Compound & Space group & Case & Method & Electron band mass [m_0] \\
\hline
Hf$_{2}$ZnMgO$_{6}$ & R3 & -0.8% biaxial strain parallel to (0001) & GLLB-SC & 0.49 \\